When CdHg3Zn4Te8 (P3m1) is calculated with r2SCAN+rVV10, the E_f is -0.36 eV atom⁻¹.